DFT results

Formula	Space group	Case	Method	Remark	Energy of formation [eV per atom]
MgZnSe2	Pna21	-	optB88-vdW	doubtful: it includes the strain energy of another functional's geometry	-1.03
Pb2ZnSnSe2Te2	P-1, No. 2	-	DFT (PBEsol)	-	-0.32
BaSr5N3H3	P31m	-	DFT (PBEsol)	-	-0.65
LaYCoIn	Cmc21, No. 36	-	vdW-DF2	doubtful: it includes the strain energy of another functional's geometry	-0.27
Fe2Ni7	P-31m	-	HSE06 hybrid DFT	doubtful: it includes the strain energy of another functional's geometry	-0.11
ordered GeS1.5Se0.5	-	atomically thin sheet	r2SCAN meta-GGA	-	-0.22
LaNiGe3	I4mm, No. 107	-	DFT (PBEsol)	-	-0.70
LaCdInGaAl4	P4mm, No. 99	-	WC	doubtful: it includes the strain energy of another functional's geometry	-0.16
TaO2	I41/a, No. 88	-	HSE06 hybrid DFT	doubtful: it includes the strain energy of another functional's geometry	-2.70
Mg2AuZn3	R-3m, No. 166	-	OFR2	doubtful: it includes the strain energy of another functional's geometry	-0.26
Al4Si	I4/m, No. 87	-	DFT-LDA	doubtful: it includes the strain energy of another functional's geometry	0.06
Fe4CoNi15	P4/mmm, No. 123	-	DFT-LDA	doubtful: it includes the strain energy of another functional's geometry	-0.01
La2OSe2	Cmc21, No. 36	-	HSE06 hybrid DFT	-	-2.74
IrAu2Zn5	I4/mmm, No. 139	-	DFT (PBEsol)	-	-0.20
TiV4Mo	Cmmm	-	RPA@r²SCAN	-	-0.01
CaMg6Zn6	P6/mmm, No. 191	-	DFT (PBEsol)	-	-0.13
Ba2Au4AlGe3	P-4m2, No. 115	-	WC	doubtful: it includes the strain energy of another functional's geometry	-0.58
VCr5W2	C2	-	SevenNet-l3i5 (machine-learned potential)	-	-0.04
Li3Ag4Au4	Cm, No. 8	-	r2SCAN meta-GGA	-	-0.30
Fe6Ni8AlGa	Cmmm	-	r2SCAN meta-GGA	-	-0.18
Ga4Al2N3As3	R3, No. 146	-	MS1	doubtful: it includes the strain energy of another functional's geometry	-0.26
PbSnSTe	Cm, No. 8	-	DFT-LDA	doubtful: it includes the strain energy of another functional's geometry	-0.45
CsNaSb	I4/mmm, No. 139	-	DFT (PBEsol)	-	-0.39
ordered Zn2S0.5Se0.5Po	I-42m, No. 121	-	PET-MAD-S 1.6 (machine-learned potential)	-	-0.56